Computed values

| formula | symmetry | theory | result |
|---|---|---|---|
| Au2O3Sn | P2_12_12_1, orthorhombic | DFT (r2SCAN) | E_f -0.55 eV per atom |
| LiZn2AlSe4 | I-42m | DFT (r2SCAN) | calculated energy band gap 2.60 eV |